| Crystal | Symmetry | Functional | Remark | Formation energy [eV/atom] |
|---|---|---|---|---|
| InPbGaF6 | P312 | vdW-DF-cx | doubtful: it includes the strain energy of another functional's geometry | -2.29 |
| Mn3Ni7PdPt | Pmmm | SevenNet-l3i5 (machine-learned potential) | - | -0.11 |
| Cr5Se4 | I4/m | BEEF-vdW | doubtful: it includes the strain energy of another functional's geometry | -0.18 |
| Cs2ZnSi | Cmcm | PET-OMat-S (machine-learned potential) | - | -0.01 |